Computed values

Ir4Ni (C2/m), Cu substituting for Ir, 1 in 24 | PBEsol | substitution energy E_sub: 0.38 eV
trigonal C3N3Nb4Ta2 (P-3m1), S substituting for N (next to 6 Ta), sublattice concentration 1/12 | r²SCAN | substitution energy E_sub: 2.08 eV
tetragonal Al4In3MgSr2 (P-4m2), Sn substituting for Al (site 1 of 3), sublattice concentration 1/16 | r²SCAN+rVV10 | substitution energy E_sub: 0.14 eV
tetragonal tin disulfide (I-42d), Bi substituting for Sn, sublattice concentration 1/10 | PBEsol+D3 (remark: doubtful: it includes the strain energy of another functional's geometry) | substitution energy E_sub: 1.68 eV
tetragonal Al5CoNb (P4/mmm), Fe substituting for Co, sublattice concentration 1/4 | r²SCAN+rVV10 | substitution energy E_sub: 0.70 eV
Cr3PtN (R-3m), O substituting for N, 1 in 7 | r²SCAN (remark: doubtful) | substitution energy E_sub: -5.34 eV
Cu3Au-type Ni3Sn, vanadium substituting for Sn, sublattice concentration 1/8 | HSE06 | substitution energy E_sub: 0.24 eV
In2Ga2BAs5 (I-4m2), P substituting for As (next to 4 Ga), 1 in 25 | HSE06 (remark: doubtful: it includes the strain energy of another functional's geometry) | substitution energy E_sub: -0.06 eV
Ba2LaHfO6 (C2/m), Nb substituting for Hf, 1 in 4 | r²SCAN (remark: doubtful) | substitution energy E_sub: -0.83 eV
triclinic Bi2SSb4Te8 (P1), In substituting for Bi (next to 2 S and 4 Te), sublattice concentration 1/4 | LDA (remark: doubtful: it includes the strain energy of another functional's geometry) | substitution energy E_sub: 0.00 eV
orthorhombic IrO8V2W (Imm2), In substituting for vanadium (site 2 of 2), sublattice concentration 1/6 | r²SCAN | substitution energy E_sub: 3.04 eV
ZnWO4 (P2/c), Se substituting for O (2-fold site), 1 in 16 | r²SCAN-L (remark: doubtful: it includes the strain energy of another functional's geometry) | substitution energy E_sub: 4.05 eV
rhombohedral Co5Ru3Si8 (R3), Pt substituting for Co (next to 7 Si), sublattice concentration 1/10 | r²SCAN (remark: doubtful: it includes the strain energy of another functional's geometry) | substitution energy E_sub: 0.28 eV
tetragonal AlGaIn2Te4 (I-42m), Pb substituting for In, sublattice concentration 1/8 | HSE06 (remark: doubtful: it includes the strain energy of another functional's geometry) | substitution energy E_sub: 0.43 eV
cubic AuCa4Mg (F-43m), Li substituting for Mg, sublattice concentration 1/4 | r²SCAN+D3(BJ)-ATM+SOC | substitution energy E_sub: 0.21 eV
monoclinic Ge3S2Se (P21/m), Te substituting for S (site 2 of 2), sublattice concentration 1/8 | MACE-MPA-0 (machine-learned potential) (remark: doubtful: it includes the strain energy of another functional's geometry) | substitution energy E_sub: 0.50 eV
trigonal N3Sc2Zr (P-3m1), Ti substituting for Zr, sublattice concentration 1/4 | r²SCAN | substitution energy E_sub: 0.34 eV
tetragonal NiP2Y (I-4m2), Te substituting for P, sublattice concentration 1/18 | PET-OMat-S (machine-learned potential) | substitution energy E_sub: 1.18 eV
orthorhombic Pb2Se3Sn2Te (Pmmm), Ga substituting for Sn, sublattice concentration 1/8 | r²SCAN (remark: doubtful) | substitution energy E_sub: 0.36 eV
tetragonal GeRh2SiSr (I4mm), Pb substituting for Ge, sublattice concentration 1/5 | MACE-MPA-0 (machine-learned potential) | substitution energy E_sub: 1.40 eV
tin dioxide, Sb substituting for Sn in a sheet, sublattice concentration 1/12 | LDA (remark: doubtful: it includes the strain energy of another functional's geometry) | substitution energy E_sub: 1.66 eV
tetragonal TeTi2 (I4/mmm), Hf substituting for Ti, sublattice concentration 1/18 | PET-OMat-S (machine-learned potential) | substitution energy E_sub: 0.32 eV
HfZrIr6 (P4/mmm), W substituting for Zr, 1 in 4 | PBEsol | substitution energy E_sub: 1.06 eV
trigonal Hf3IrSb2Zr3 (P31m), Mn substituting for Zr, sublattice concentration 1/9 | HSE06 | substitution energy E_sub: 1.57 eV